Ga₂Ge₂O₇ (C2/c), (100) facet | r²SCAN | E_surf 0.96 J m⁻²
Fe₇Ga₆ (R-3m) | r²SCAN | calculated density 7.72 g/cc | E_hull (compound itself excluded from the hull) 35 meV/atom | energy of cohesion 3.90 eV/atom | Fermi-level density of states 0.39 per eV per atom
calcium magnesium oxide (CaMgO₂) (Pnma), (102) facet | r²SCAN | E_surf 1.20 J m⁻²
Nb₂Cr₂C₃ (R-3m) | r²SCAN | net spin moment 0.00 μB/atom
Zr₃O₂ (R-3c), (0001) facet | r²SCAN | E_surf 1.76 J m⁻²
Ag2HgSnTeSe3 (Cm) | r²SCAN | bulk elastic modulus 44 GPa
Pr₂BiTe (I4₁/amd) | r2SCAN+rVV10 (remark: 4f moments left out) | net spin moment 0.00 μB/atom
PrHgTl (P6₃/mmc) | r²SCAN | average volume per atom 27.3 Å³/atom
Ag24Sb7AsS32 (Cm), (010) surface | r²SCAN (remark: perhaps lowered by a distortion) | E_surf 0.40 J m⁻²
Ag2HgSiTe3Se (Cm) | HSE | calculated direct band gap 0.93 eV
magnesium silicide (Mg₂Si) (Fm-3m) | r²SCAN | hydrogenic acceptor binding energy 15.3 meV | hydrogenic acceptor radius 23.8 angstrom | shallow-donor binding energy in the hydrogenic effective-mass approximation 10.1 meV | donor Bohr radius 35.9 angstrom | static dielectric constant for point-charge screening 19.7
Fe₃Pt₄Ga (P4/mmm) | r²SCAN | bulk elastic modulus 214 GPa
TiGeSb (P4/nmm) | r2SCAN+rVV10 | G-modulus 89 GPa | E 211 GPa
UCo2Si2 (I4/mmm), (001) surface | r²SCAN | E_surf 1.99 J m⁻²
Bi3SbS6 (P21/m) | r2SCAN+rVV10 | energy of exfoliation 50.2 meV/Å²
MgHg₂Cd₂Te₅ (I-4m2), Liᵢ defect | r2SCAN+rVV10 | relaxation volume of one Li interstitial 21.8 Å³ | ΔM_tot of the cell on adding one Li atom 0.00 Bohr magnetons